PET-OMat, by classical dynamics predicts that Al3Mn in P-6m2, #187 (temperature: 1000) has an average linear CTE (300–1000 K, MD with a universal MLIP) of 18.3 ×10⁻⁶ K⁻¹.